Computed values

| Formula | Space group | Case | Theory | Remark | Substitution energy [eV] |
|---|---|---|---|---|---|
| Ba2Au6ZnGa | R-3m | Si substituting for Ga, 1 in 4 | PET-MAD-S 1.6 (machine-learned potential) | - | 0.1 |
| SnGeTe2 | Cm | Sb substituting for Sn (site 3 of 4), 1 in 12 | SG4 | doubtful: it includes the strain energy of another functional's geometry | 0.9 |
| chalcopyrite CdGeAs<sub>2</sub> | - | substitutional Sb impurity at the Ge site (Sb<sub>Ge</sub>), sublattice concentration 1/10 | PET-OMat-S (machine-learned potential) | - | 0.7 |
| bixbyite In<sub>2</sub>O<sub>3</sub> | - | substitutional Rh impurity at the In site (Rh<sub>In</sub>) (site 1 of 2), sublattice concentration 1/16 | r²SCAN+D3(BJ) | - | 2.5 |
| Pb<sub>3</sub>Cd<sub>3</sub>S<sub>4</sub>Se<sub>2</sub> | Cm, no. 8 | substitutional Al impurity at the Cd site (Al<sub>Cd</sub>) (next to 4 S), sublattice concentration 1/9 | WC | doubtful: it includes the strain energy of another functional's geometry | -0.2 |
| Sn<sub>2</sub>Pt<sub>2</sub>S<sub>5</sub>Se<sub>3</sub> | Pm, no. 6 | substitutional Sb impurity at the S site (Sb<sub>S</sub>) (site 2 of 5), sublattice concentration 1/10 | r²SCAN+D3(BJ) | - | 1.7 |
| Ta<sub>4</sub>SnC<sub>2</sub>As | P-6m2, no. 187 | substitutional Zr impurity at the Ta site (Zr<sub>Ta</sub>) (site 1 of 2), sublattice concentration 1/16 | r²SCAN | - | -1.0 |
| Co<sub>7</sub>Ge<sub>3</sub>Si | P3m1, no. 156 | substitutional Ni impurity at the Co site (Ni<sub>Co</sub>) (next to 6 Co, 2 Ge and 3 Si), sublattice concentration 1/21 | r²SCAN+rVV10 | doubtful: it includes the strain energy of another functional's geometry | -0.5 |
| K<sub>2</sub>Li<sub>2</sub>ZrTe<sub>4</sub> | C2, no. 5 | substitutional Sb impurity at the Zr site (Sb<sub>Zr</sub>), sublattice concentration 1/4 | r²SCAN | - | 3.6 |
| Cd<sub>5</sub>S<sub>2</sub>Se<sub>2</sub>Te | Cm, no. 8 | substitutional Sb impurity at the Te site (Sb<sub>Te</sub>), sublattice concentration 1/4 | PET-OMat-S (machine-learned potential) | - | 1.5 |
| SrLaAg10 | Pmmm | Pd substituting for Ag (site 2 of 5), 1 in 20 | GGA-PBEsol | - | -0.4 |
| rock-salt CaO | Fm-3m | Sr substituting for Ca, 1 in 27 | vdW-DF-cx | doubtful: it includes the strain energy of another functional's geometry | 0.8 |
| MgTe | F-43m, no. 216 | substitutional Ge impurity at the Te site (Ge<sub>Te</sub>), sublattice concentration 1/16 | GGA-PBEsol | - | 3.9 |
| D022 vanadium trialuminide | - | substitutional Bi on the Al site (site 1 of 2), site fraction 1/27 | HSE06 | - | 3.5 |
| TaWSi | Pnma | Mo substituting for Ta, 1 in 8 | GGA-PBEsol | - | 0.7 |
| L12 VIr<sub>3</sub> | - | substitutional Co impurity at the Ir site (Co<sub>Ir</sub>), sublattice concentration 1/24 | HSE06 | - | 1.4 |
| Y<sub>3</sub>TaO<sub>7</sub> | Cmcm, no. 63 | substitutional Hf impurity at the Ta site (Hf<sub>Ta</sub>), sublattice concentration 1/4 | GGA-PBEsol | - | 1.0 |
| SrLaNiO<sub>4</sub> | I4mm, no. 107 | substitutional Sn impurity at the Ni site (Sn<sub>Ni</sub>), sublattice concentration 1/5 | r²SCAN+rVV10 | - | -1.7 |
| HfZrTi<sub>2</sub>N<sub>4</sub> | P4mm, no. 99 | substitutional Nb impurity at the Ti site (Nb<sub>Ti</sub>) (site 2 of 2), sublattice concentration 1/8 | GGA-PBEsol | - | 1.2 |
| SrTa4O11 | P6322 | Bi substituting for Ta (site 1 of 2), 1 in 8 | LDA | doubtful: it includes the strain energy of another functional's geometry | 7.8 |
| Ba2AgZn3 | Fmmm | Cd substituting for Ag, 1 in 4 | r²SCAN | - | -0.1 |
| Fe<sub>3</sub>Pd<sub>13</sub> | Amm2, no. 38 | substitutional Pt impurity at the Pd site (Pt<sub>Pd</sub>) (site 3 of 7), sublattice concentration 1/26 | GGA-PBEsol | - | -0.1 |
| BiTe<sub>2</sub>Br<sub>4</sub> | P-1, no. 2 | substitutional Sb impurity at the Te site (Sb<sub>Te</sub>) (site 2 of 2), sublattice concentration 1/8 | r²SCAN+rVV10 | - | 0.2 |
| Nb3S4 | P63/m | B substituting for S (6-fold site), 1 in 16 | HSE06 | - | 2.6 |